Computed values

The reaction Ru(tmm)(CO)3 → Ru(tmm)(CO)2* + CO (Ru(tmm)(CO)3 = tricarbonyl(trimethylenemethane)ruthenium) on hydroxylated monoclinic HfO2(-111), with 2.3 terminal OH and 2.3 bridging OH per nm² (1.31 nm² cell) was studied in rev-vdW-DF2//r2SCAN+rVV10 (remark: not checked against measurements), where its adsorbed-product state energy with respect to the isolated reactants equals 0.53 eV, its net reaction energy with reactants and products at infinite separation equals 0.69 eV and its gaseous product desorption energy equals 0.16 eV.